reaction Rh(hfac)(CO)<sub>2</sub>* → Rh(CF<sub>3</sub>C(O)CC(CF<sub>3</sub>)O)(CO)<sub>2</sub>* + H* on Rh(111) precovered with 2.5 CH<sub>3</sub> per nm², 1.57 nm² cell, hfac: hexafluoroacetylacetonate; harmonic transition-state theory on RPBE//rev-vdW-DF2 (remark: the search may have missed a lower arrangement of the layer; may be too fast, as any rise to the separated fragments isn't counted); log10 k<sub>f</sub>(200 °C) in s⁻¹: 3.5; log10 k<sub>f</sub>(300 °C) in s⁻¹: 5.3; log10 k<sub>f</sub>(400 °C) in s⁻¹: 6.5; base-10 logarithm of the reaction probability per incident gas molecule at 300 °C, if not blocked by the layer: -10.6